The neutral N_i defect in 211 MAX phase vanadium aluminium carbide (periodic cell with 32 atoms) was studied in TPSS, where its density of states within about 0.4 eV of the Fermi level equals 0.546 states/eV per atom. Within HSE06 hybrid DFT, Ba substituting for Sr (site 2 of 2) in Sr3BiO6 in R-3 (8.33% Ba) is found to have a density of states within about 0.4 eV of the Fermi level of 0.801 states/eV per atom. Within TM, the Ti_W defect in Nb3WMo4 in P4/mmm, no. 123 (substituted fraction x = 1/4) (remark: doubtful: it includes the strain energy of another functional's geometry) is found to have a substitution energy of -0.16 eV. ordered FeCu2Al2.5In1.5 in C2, no. 5 was studied in PET-OMat-S (machine-learned potential), where its bulk modulus equals 96 GPa. Within DFT (PBEsol), the (100) surface of Ru2Rh3Pt4 in C2/m (16.4 Å film) is found to have a density of states within about 0.2 eV of the Fermi level of 1.402 states/eV per atom. Within r2SCAN meta-GGA, Mg4Rh2Ag3 in P-3m1, no. 164 is found to have a lattice constant a of 4.455 Å, a lattice constant c of 8.502 Å, a density of 7.121 g/cm³, a mean distance to the nearest neighbour of 2.731 Å and a shortest distance between two atoms of 2.718 Å. Within HSE06 hybrid DFT, the neutral v_Ir defect (site 3 of 3) in Ir5Rh3 in Cmmm, no. 65 (32-site supercell, μ_Ir at the Ir-rich limit) (remark: doubtful: it includes the strain energy of another functional's geometry) is found to have a defect formation energy of 1.93 eV. Rb2YScS4 (11-20) in P-3m1, no. 164 (3.9 Å thick layer) was studied in HSE06 hybrid DFT, where its surface energy equals 0.36 J/m2.